Calculated properties

compound  symmetry  system  functional  remark  result
TiCoCuAl intermetallic  No. 99  (110) surface plane, slab thickness = 4.0 Å  GGA-PBE  -  average DOS within approximately ±0.2 eV of the Fermi level 0.849 states/eV per atom
MoCoNiCu intermetallic  No. 119  (100) surface plane, slab thickness = 5.4 Å  GGA-PBE  -  average DOS within approximately ±0.2 eV of the Fermi level 1.349 states/eV per atom
iridium platinum germanide IrPtGe2  No. 31  -  PBEsol+SOC  -  average DOS within approximately ±0.2 eV of the Fermi level 0.162 states/eV per atom
(110)-oriented Zr2CN surface  No. 123  slab thickness = 9.3 Å  WC  -  average DOS within approximately ±0.2 eV of the Fermi level 0.207 states/eV per atom
molybdenum rhenium selenide MoReSe4  No. 8  sheet, thickness 1 layer  r2SCAN+rVV10  -  average DOS within approximately ±0.2 eV of the Fermi level 0.407 states/eV per atom
RuCoAl2 intermetallic  No. 123  -  PW91  -  average DOS within approximately ±0.2 eV of the Fermi level 0.543 states/eV per atom; avg. Fermi velocity v_F 3.989 10⁵ m/s
CoCu3  Cmcm  (001) surface, 5.3 Å film  GGA-PBEsol  -  average DOS within approximately ±0.2 eV of the Fermi level 0.915 states/eV per atom; electron spin polarization in an energy window around E_F -64.85 %; maximum atom-resolved spin moment 1.732 μ_B
HfSnS4  C2/m  -  GGA-PBEsol  doubtful  average DOS within approximately ±0.2 eV of the Fermi level 0.091 states/eV per atom